Crystal, Space group, System, Theory, Remark, Result
CaSi (calcium monosilicide), Cmcm, off-center Si on the Ca site, PBEsol + defect scattering theory, not checked against measurements, residual resistivity in the dilute limit (averaged over directions) 48.7 μΩ cm per at.%
hydroxylated m-HfO2(-111) with terminal and bridging OH coverages of 2.3 and 2.3 nm⁻², -, "O atom (bonded to C) of intact adsorbed CO, surface concentration Γ = 0.76 nm⁻²", PBEsol ΔSCF on r2SCAN+rVV10 geometries, "its lab check passed, but had no case like this; less sure, as electrons probably drifted into a level that the hole pulls down", "core-level O 1s binding energy (from the vacuum level of the adsorbate-free surface, calibrated to one measured line) 540.32 eV; core-level O 1s binding-energy shift (relative to the substrate's own line) 4.97 eV"
elementary step CH2OH* → CHOH* + H* on O-covered Ru(0001) with 3.9 preadsorbed O atoms per nm², -, in-plane cell area 1.02 nm², r2SCAN+rVV10//rev-vdW-DF2, the same calculation in rev-vdW-DF2 missed its lab check on clean surfaces' barriers, "activation barrier from the adsorbed reactant 0.51 eV; reverse activation barrier from the separately adsorbed products 0.70 eV; energy of the transition state less that on the clean surface, both relative to the gas 0.42 eV"
amorphous InGaZnO4 (cooled at 3 K/ps), -, "Zn atom (bonded to 4 O at 1.95 to 2.07 Å), defect-free, quenched sample 2", r2SCAN with semicore states, such values missed their lab check; a learned potential made the glass, quadrupole coupling C_Q of ⁶⁷Zn -21.4 MHz
reaction Si5H12(g) + e⁻ → Si(SiH3)3⁺(g) + SiH3(g) + 2e⁻, -, -, PBE0-D3(BJ)//ωB97X-D3(BJ), not checked against measurements, thermochemical threshold energy at 0 K 10.36 eV
gas-phase reaction Ta(NtBu)(NEtMe)3 → Ta(NtBu)(NHMe)(NEtMe)2 + C2H4, -, -, transition-state theory on PBE0-D3(BJ), not checked against measurements, log10 of the high-pressure rate constant in s⁻¹ (200 °C) -17.0; log10 of the high-pressure rate constant in s⁻¹ (300 °C) -11.7; log10 of the high-pressure rate constant in s⁻¹ (400 °C) -7.9
B-doped wurtzite AlN with B on 8.33% of cation sites, -, "(0001) film, ε_xx = ε_yy = +2%, single SQS cell (Al44B4N48), single ferroelectric domain", r2SCAN+rVV10, -, clamped-ion piezoelectric constant e33 -0.34 C/m²; internal-strain part of the piezoelectric constant e33 2.22 C/m²; clamped-ion elastic constant C33 456 GPa
isolated neutral F–Sr atom pair, -, "lowest state identified, atoms colliding head-on, vs. initial relative kinetic energy", scalar-relativistic ωB97M-V, not checked against measurements, distance of closest approach (at 1 eV) 1.488 Å; distance of closest approach (at 3 eV) 1.433 Å; distance of closest approach (at 10 eV) 1.299 Å; distance of closest approach (at 30 eV) 1.102 Å; distance of closest approach (at 100 eV) 0.866 Å; distance of closest approach (at 300 eV) 0.662 Å